{"compound": "CoNiSi4", "space_group": "P4/mmm", "system": "neutral antisite cobalt on the nickel sublattice (Co_Ni), 24-atom cell", "method": "DFT-LDA", "near-Fermi-level density of states (DOS, window half-width ≈ 0.4 eV) [states/eV per atom]": 0.239}
{"compound": "KRbH2", "space_group": "P4/mmm", "system": "substitutional sodium on the potassium site (Na_K), 1 in 8", "method": "PBE0@PBE", "calculated maximum bandgap in the neighbourhood of the Fermi energy [eV]": 4.294, "calculated HOMO-LUMO energy gap ΔE_HL [eV]": 4.294}
{"compound": "CdZn2S2Se(11-20) slab", "space_group": "P3m1", "system": "3.9 Å film", "method": "PBE+D3(BJ)", "conduction band minimum below the vacuum level [eV]": 3.57}
{"compound": "CoAu3Cu2Sn6(10-10) slab", "space_group": "P-3m1", "system": "7.2 Å film", "method": "DFT (PBEsol)", "near-Fermi-level density of states (DOS, window half-width ≈ 0.2 eV) [states/eV per atom]": 0.570}
{"compound": "TiN", "method": "r2SCAN meta-GGA", "near-Fermi-level density of states (DOS, window half-width ≈ 0.2 eV) [states/eV per atom]": 0.385, "mean carrier speed at the Fermi energy [10⁵ m/s]": 7.632}
{"compound": "TaNbV2O10", "space_group": "Pm", "method": "DFT (PBE)", "mean atomic volume [Å^3/atom]": 16.1}
{"compound": "Au", "space_group": "I4/mmm", "system": "substitutional lithium atom (Li_Au), under +1.6% of biaxial strain in the (001) plane, 1 in 27", "method": "DFT (PBEsol)", "unit-cell edge length a [Å]": 2.931, "lattice parameter c [Å]": 3.933, "average of the 12 shortest interatomic distances from the doping site [Å]": 2.846, "relative variation of the volume per atom [%]": -0.698}
{"compound": "GaAl3PSb2As", "space_group": "Pm", "method": "DFT (PBE)", "remark": "doubtful: the gap is so narrow that the bands may be inverted", "CBM effective mass [mₑ]": 0.11}
{"compound": "Hf2SSe2Te", "space_group": "P3m1", "system": "As substituting for Te, 1 in 4", "method": "r2SCAN+D3(BJ)", "unit-cell edge length a [Å]": 3.729, "lattice parameter c [Å]": 12.57, "average of the 3 shortest interatomic distances from the doping site [Å]": 2.651, "relative variation of the volume per atom [%]": -1.669}
{"compound": "WS2", "space_group": "P6_3/mmc", "system": "isolated sheet, 4 layers", "method": "DFT-LDA", "cleavage energy E_cl [J/m2]": 0.20}
{"compound": "Ta5NbC6", "space_group": "P2/m", "method": "DFT (PBE)", "unit-cell edge length a [Å]": 5.489, "unit-cell parameter b [Å]": 3.166, "lattice parameter c [Å]": 7.758}
{"compound": "Na3Ag2Cl5(100) slab", "space_group": "C2/m", "system": "5.7 Å film", "method": "DFT (PBE)", "surface energy γ [J/m2]": 0.36}
{"compound": "BiTeI", "system": "Si substituting for Bi in a sheet, under +0.75% of biaxial strain in its plane, 14.3% Si", "method": "DFT (PBE)", "distance between the outermost atomic planes [Å]": 3.705, "average of the 6 shortest interatomic distances from the doping site [Å]": 2.950, "ΔA_atom/A_atom [%]": 0.000}
{"compound": "ZrPtS2Se2", "system": "isolated sheet", "method": "DFT (PBEsol)", "remark": "doubtful", "E_vac − E_VBM [eV]": 5.70}
{"compound": "TaWS2Se2", "space_group": "Pm", "method": "PBE+D3(BJ)", "mean atomic volume [Å^3/atom]": 19.3}
{"compound": "pyrite-type CuSe2", "system": "substitutional iron on the copper site (Fe_Cu), 1 in 8", "method": "PET-OMat-S (machine-learned potential)", "energy of substitution [eV]": -0.70}